Simulation summary

At the PBEsol level, epsilon-ZrH2 (I4/mmm) (at 12 GPa) shows a change in volume of -7.265 %.